Calculated properties

compound  space group  theory  remark  result  measured
InAl4S7  Pmn21  r²SCAN  -  highest phonon frequency ω_max 545 cm^-1; highest longitudinal-optic mode frequency at the Brillouin zone centre 543 cm^-1; arithmetic mean of the phonon frequencies 262 cm^-1; Debye temperature from the first moment of the phonon density of states 502 K; widest phononic band gap 31 cm^-1; phonon zero-point energy EZP 48.7 meV/atom  -
SrAlTaO5  C2/c  r²SCAN  -  highest phonon frequency ω_max 942 cm^-1; arithmetic mean of the phonon frequencies 386 cm^-1; Debye temperature from the first moment of the phonon density of states 740 K; widest phononic band gap 43 cm^-1; phonon zero-point energy EZP 71.7 meV/atom; cV(298 K) 0.391 J/g·K  -
HgMgS2  P-4m2  r²SCAN  -  highest phonon frequency ω_max 382 cm^-1; highest longitudinal-optic mode frequency at the Brillouin zone centre 382 cm^-1; arithmetic mean of the phonon frequencies 196 cm^-1; Debye temperature from the first moment of the phonon density of states 377 K; widest phononic band gap 21 cm^-1; phonon zero-point energy EZP 36.5 meV/atom  -
HfS2  R-3m  r2SCAN+rVV10  -  highest phonon frequency ω_max 340 cm^-1; arithmetic mean of the phonon frequencies 214 cm^-1; Debye temperature from the first moment of the phonon density of states 410 K; widest phononic band gap 0 cm^-1; phonon zero-point energy EZP 39.8 meV/atom; cV(298 K) 0.278 J/g·K  -
BaNb2F11  Ibam  r²SCAN  has imaginary modes; may be too low, without LO-TO splitting  highest phonon frequency ω_max 677 cm^-1  -
PdSiF6  R-3  r²SCAN  -  highest phonon frequency ω_max 834 cm^-1; highest longitudinal-optic mode frequency at the Brillouin zone centre 830 cm^-1; arithmetic mean of the phonon frequencies 362 cm^-1; Debye temperature from the first moment of the phonon density of states 695 K; widest phononic band gap 109 cm^-1; phonon zero-point energy EZP 67.4 meV/atom  -
BaSb2O4  C2/m  r2SCAN+rVV10  -  highest phonon frequency ω_max 740 cm^-1; highest longitudinal-optic mode frequency at the Brillouin zone centre 740 cm^-1; arithmetic mean of the phonon frequencies 281 cm^-1; Debye temperature from the first moment of the phonon density of states 540 K; widest phononic band gap 52 cm^-1; phonon zero-point energy EZP 52.3 meV/atom  -
Zr2MgN  R-3m  r²SCAN  -  highest phonon frequency ω_max 513 cm^-1; arithmetic mean of the phonon frequencies 250 cm^-1; Debye temperature from the first moment of the phonon density of states 480 K; widest phononic band gap 127 cm^-1; phonon zero-point energy EZP 46.5 meV/atom; cV(298 K) 0.393 J/g·K  -
PBr7  Pnma  r2SCAN+rVV10  -  highest phonon frequency ω_max 485 cm^-1; highest longitudinal-optic mode frequency at the Brillouin zone centre 483 cm^-1; arithmetic mean of the phonon frequencies 138 cm^-1; Debye temperature from the first moment of the phonon density of states 265 K; widest phononic band gap 214 cm^-1; phonon zero-point energy EZP 25.7 meV/atom  -
ZrPtSn  F-43m  r²SCAN  -  highest phonon frequency ω_max 228 cm^-1; highest longitudinal-optic mode frequency at the Brillouin zone centre 206 cm^-1; arithmetic mean of the phonon frequencies 150 cm^-1; Debye temperature from the first moment of the phonon density of states 288 K; widest phononic band gap 12 cm^-1; phonon zero-point energy EZP 27.9 meV/atom  -
AlSrGe  P-6m2  r²SCAN  -  highest phonon frequency ω_max 360 cm^-1  -
ZnSiP  C2/m  r²SCAN  may be too low, without LO-TO splitting  highest phonon frequency ω_max 494 cm^-1  -
InYBr6  C2  r2SCAN+rVV10  -  highest phonon frequency ω_max 237 cm^-1; highest longitudinal-optic mode frequency at the Brillouin zone centre 237 cm^-1; arithmetic mean of the phonon frequencies 112 cm^-1; Debye temperature from the first moment of the phonon density of states 215 K; widest phononic band gap 14 cm^-1; phonon zero-point energy EZP 20.9 meV/atom  -
Te  R-3  r2SCAN+rVV10  -  highest phonon frequency ω_max 160 cm^-1; arithmetic mean of the phonon frequencies 87 cm^-1; Debye temperature from the first moment of the phonon density of states 168 K; widest phononic band gap 9 cm^-1; phonon zero-point energy EZP 16.3 meV/atom; cV(298 K) 0.192 J/g·K  Te (P3121): Debye temperature = 153 K (low-temperature value)
In6Se3S2  R-3m  r2SCAN+rVV10  -  highest phonon frequency ω_max 210 cm^-1; arithmetic mean of the phonon frequencies 108 cm^-1; Debye temperature from the first moment of the phonon density of states 208 K; widest phononic band gap 0 cm^-1; phonon zero-point energy EZP 20.1 meV/atom; cV(298 K) 0.270 J/g·K  -
TiCaF5  C2/c  r2SCAN+U  -  highest phonon frequency ω_max 699 cm^-1; highest longitudinal-optic mode frequency at the Brillouin zone centre 699 cm^-1; arithmetic mean of the phonon frequencies 272 cm^-1; Debye temperature from the first moment of the phonon density of states 522 K; widest phononic band gap 0 cm^-1; phonon zero-point energy EZP 50.6 meV/atom  -